{"formula": "intermetallic Ti₄VMo", "sg": "Amm2, No. 38", "xc": "PET-OMat-S (machine-learned potential)", "volume per atom [A^3/atom]": 16}